* Y2FeGa6 in #225: MACE-MPA-0 (machine-learned potential) formation energy -0.53 eV per atom